Computed values

We ran rev-vdW-DF2 on Ni(dmap)2 adsorbed on Ni/Si-terminated NiSi(010) (axes b < a < c) (dmap: 1-dimethylamino-2-propoxide) (remark: some starts fell apart, so it may be short-lived) and found that its d_max(C-N) within the adsorbate is 1.47 Å and its adsorbate Ni–N bond length is 2.28 Å.